Calculated properties

crystal & system & theory & remark & heat of reaction at 298 K (ΔH) [eV] \\
\hline
reaction Rh(CH2CHCH2)3(g) + 1/2 [Al(N(CH3)2)3]2(g) → RhAl(s) + 3 CH3CHCH2(g) + 3 HCN(g) + 3 CH4(g) & - & ωB97M-V with measured sublimation enthalpies and rev-vdW-DF2's formation energy of the solid & this method missed its lab check & 0.17 \\
reaction RhH(PF3)4(g) + 23/2 CH3CH(CH3)OH(g) → Rh(s) + 23/2 CH3C(CH3)O(g) + 4 PH3(g) + 12 HF(g) & - & ωB97M(2) with measured sublimation enthalpies & the same calculation in ωB97M-V missed its lab check & 14.78 \\
reaction Ru(tmm)(CO)3(g) + SiCl4(g) → Ru(s) + SiCl2(g) + 2 C2H2(g) + 3 CO(g) + 2 HCl(g) & tmm: trimethylenemethane & ωB97M-V with measured sublimation enthalpies & this method missed its lab check & 8.07 \\
reaction Ru(acac)2(CO)2(g) + SiH3N(CH3)2(g) → RuSi(s) + 4/5 CH2CCCCH2(g) + CH3NCH2(g) + 2 CH3CHO(g) + 4 CO(g) + 17/5 H2(g) & acac: acetylacetonate & ωB97M(2) with measured sublimation enthalpies and rev-vdW-DF2's formation energy of the solid & the same calculation in ωB97M-V missed its lab check & 7.57 \\
gas-to-solid reaction forming one MoSi$_{2}$(s) from Mo(C$_{6}$H$_{6}$)$_{2}$(g) and 4 SiH$_{3}$Cl(g), with 2 C$_{6}$H$_{6}$(g), 2 SiCl$_{2}$(g) and 6 H$_{2}$(g) as by-products & - & CCSD(T) with measured sublimation enthalpies and rev-vdW-DF2's formation energy of the solid & - & -0.69 \\
the reaction Mo((CH3)3CN)2(N(CH3)2)2(g) + 6 H2O2(g) → Mo(s) + 12 CO(g) + 21 H2(g) + 2 N2(g) & - & ωB97M(2) with measured sublimation enthalpies & the same calculation in ωB97M-V missed its lab check & -3.84 \\
TiCl$_{4}$(g) + 4/3 Si$_{3}$H$_{8}$(g) → TiSi$_{2}$(s) + 2 SiCl$_{2}$(g) + 16/3 H$_{2}$(g) & - & ωB97M(2) with measured sublimation enthalpies and rev-vdW-DF2's formation energy of the solid & the same calculation in ωB97M-V missed its lab check & 1.52 \\
TiBr$_{4}$(g) + 3/2 Si$_{2}$H$_{6}$(g) → TiSi(s) + 2 SiBr$_{2}$(g) + 9/2 H$_{2}$(g) & - & CCSD(T) with measured sublimation enthalpies and rev-vdW-DF2's formation energy of the solid & - & 2.26 \\
reaction Ir(C2H4)2Cp(g) + 25/4 O2(g) → Ir(s) + 2 C2H4(g) + 5 CO2(g) + 5/2 H2O(g) & - & ωB97M(2) with measured sublimation enthalpies & the same calculation in ωB97M-V missed its lab check & -26.70 \\
reaction 3 NiCp2(g) + 2 SiCl4(g) + 7 H2(g) → Ni3Si2(s) + 6 CpH(g) + 8 HCl(g) & - & CCSD(T) with measured sublimation enthalpies and rev-vdW-DF2's formation energy of the solid & - & 2.75 \\
overall reaction W(C$_{6}$H$_{6}$)$_{2}$(g) + 2 SiH$_{3}$CH$_{3}$(g) = WSi$_{2}$(s) + 7 C$_{2}$H$_{2}$(g) + 5 H$_{2}$(g) & - & ωB97M(2) with measured sublimation enthalpies and rev-vdW-DF2's formation energy of the solid & the same calculation in ωB97M-V missed its lab check & 13.52 \\
reaction of gaseous RuCl2(CO)3 with 4 Al(CH3)3(g) to give solid RuAl2, 2 Al(CH3)2Cl(g), 3 CO(g) and 8 CH3(g) & - & ωB97M-V with measured sublimation enthalpies and rev-vdW-DF2's formation energy of the solid & this method missed its lab check & 10.24 \\
reaction TaCl5(g) + 9 SiH3Cl(g) → TaSi2(s) + 7 SiH2Cl2(g) + 13/2 H2(g) & - & ωB97M(2) with measured sublimation enthalpies and rev-vdW-DF2's formation energy of the solid & the same calculation in ωB97M-V missed its lab check & -2.39 \\
the reaction 7 Al(CH3CH(CH2)CH3)3(g) + TiCl4(g) → Al3Ti(s) + 4 Al(CH3CH(CH2)CH3)2Cl(g) + 13 CH3C(CH2)CH3(g) + 13/2 H2(g) & - & ωB97M-V with measured sublimation enthalpies and rev-vdW-DF2's formation energy of the solid & this method missed its lab check & 6.20 \\
the reaction Ru(EtCp)2(g) + 1/2 [AlCl3]2(g) + 13/2 H2(g) → RuAl(s) + 7 C2H4(g) + 3 HCl(g) & - & ωB97M(2) with measured sublimation enthalpies and rev-vdW-DF2's formation energy of the solid & the same calculation in ωB97M-V missed its lab check & 5.78 \\
reaction NbCl$_{5}$(g) + 13/4 SiH$_{3}$N(CH$_{3}$)$_{2}$(g) → NbSi$_{2}$(s) + 5/4 SiCl$_{4}$(g) + 13/4 CH$_{3}$NCH$_{2}$(g) + 13/2 H$_{2}$(g) & - & ωB97M(2) with measured sublimation enthalpies and rev-vdW-DF2's formation energy of the solid & the same calculation in ωB97M-V missed its lab check & 1.22 \\
reaction TiBr4(g) + 7/3 Al(CH3)2Cl(g) + 7/2 H2(g) → TiAl(s) + 4/3 AlBr3(g) + 14/3 CH4(g) + 7/3 HCl(g) & - & ωB97M-V with measured sublimation enthalpies and rev-vdW-DF2's formation energy of the solid & this method missed its lab check & -1.06 \\
the reaction 3 Rh(acac)(CO)2(g) + 8 SiH2I2(g) → Rh3Si4(s) + 4 SiI4(g) + 3 CH3CCH(g) + 3 CH2CO(g) + 6 CO(g) + 13/2 H2(g) + 3 H2O(g) & acac: acetylacetonate & ωB97M(2) with measured sublimation enthalpies and rev-vdW-DF2's formation energy of the solid & the same calculation in ωB97M-V missed its lab check & 5.13 \\
reaction 2 Ir(C2H4)2Cp(g) + 9 AlH3(N(CH3)3)(g) → Ir2Al9(s) + 2 CpH(g) + 9 N(CH3)3(g) + 4 C2H4(g) + 25/2 H2(g) & - & CCSD(T) with measured sublimation enthalpies and rev-vdW-DF2's formation energy of the solid & - & -4.13 \\
CoH(PF$_{3}$)$_{4}$(g) + 1/3 Si$_{3}$H$_{8}$(g) → CoSi(s) + 4 PF$_{3}$(g) + 11/6 H$_{2}$(g) & - & ωB97M(2) with measured sublimation enthalpies and rev-vdW-DF2's formation energy of the solid & the same calculation in ωB97M-V missed its lab check & 2.57 \\
gas-to-solid reaction forming one NiSi$_{2}$(s) from Ni(PF$_{3}$)$_{4}$(g) and 2 SiH$_{3}$CH$_{3}$(g), with 4 PF$_{3}$(g), 2 H$_{2}$(g) and 2 CH$_{4}$(g) as by-products & - & ωB97M-V with measured sublimation enthalpies and rev-vdW-DF2's formation energy of the solid & this method missed its lab check & -0.69 \\
the reaction Sc(Me-amd)3(g) + 2 [AlCl3]2(g) + 4 H2(g) → Al3Sc(s) + Al(Me-amd)Cl2(g) + 2 CH3CHNCH3(g) + 2 HCN(g) + 10 HCl(g) & Me-amd: N,N'-dimethylacetamidinate & ωB97M(2) with measured sublimation enthalpies and rev-vdW-DF2's formation energy of the solid & the same calculation in ωB97M-V missed its lab check & 16.66 \\
reaction 1/2 [RhCl3]2(g) + Si2H6(g) → RhSi(s) + SiHCl3(g) + 5/2 H2(g) & - & ωB97M(2) with measured sublimation enthalpies and rev-vdW-DF2's formation energy of the solid & the same calculation in ωB97M-V missed its lab check & -6.65 \\
reaction 8 AlH3(N(CH3)3)(g) + TaI5(g) → Al3Ta(s) + 5 AlH2I(g) + 8 N(CH3)3(g) + 7 H2(g) & - & ωB97M-V with measured sublimation enthalpies and rev-vdW-DF2's formation energy of the solid & this method missed its lab check & 1.56 \\
reaction Ni(Me-amd)2(g) + H2(g) → Ni(s) + 2 HMe-amd(g) & HMe-amd: N,N'-dimethylacetamidine, Me-amd: N,N'-dimethylacetamidinate & CCSD(T) with measured sublimation enthalpies & - & -0.85 \\
reaction 2 Co(tmeda)Cl2(g) + SiHCl3(g) + 3 H2(g) → Co2Si(s) + 2 tmeda(g) + 7 HCl(g) & tmeda: tetramethylethylenediamine & ωB97M-V with measured sublimation enthalpies and rev-vdW-DF2's formation energy of the solid & this method missed its lab check & 3.57 \\
the reaction Co(CO)4(g) + 2/3 Si3H8(g) → CoSi2(s) + 4 CO(g) + 8/3 H2(g) & - & ωB97M-V with measured sublimation enthalpies and rev-vdW-DF2's formation energy of the solid & this method missed its lab check & -1.90 \\
reaction 1/2 Co2(CO)8(g) → Co(s) + 4 CO(g) & - & ωB97M(2) with measured sublimation enthalpies & the same calculation in ωB97M-V missed its lab check & 4.22 \\
the reaction Co(CH2CHCH2)(CO)3(g) + AlH(CH3)2(g) → CoAl(s) + 5/2 C2H2(g) + 3 CO(g) + 7/2 H2(g) & - & ωB97M-V with measured sublimation enthalpies and rev-vdW-DF2's formation energy of the solid & this method missed its lab check & 4.48 \\
reaction 3 IrCl(CO)3(g) + 13 SiH2I2(g) → Ir3Si5(s) + 13/2 SiI4(g) + 3/2 SiCl2(g) + 9 CO(g) + 13 H2(g) & - & CCSD(T) with measured sublimation enthalpies and rev-vdW-DF2's formation energy of the solid & - & -2.22 \\
reaction AlI3(g) + 1/4 [CuCl]4(g) → Cu(s) + AlClI2(g) + 1/2 I2(g) & - & ωB97M(2) with measured sublimation enthalpies & the same calculation in ωB97M-V missed its lab check & 0.25 \\
reaction 3 Mo(CO)6(g) + 1/2 Si2H6(g) → Mo3Si(s) + 18 CO(g) + 3/2 H2(g) & - & ωB97M(2) with measured sublimation enthalpies and rev-vdW-DF2's formation energy of the solid & the same calculation in ωB97M-V missed its lab check & 7.60 \\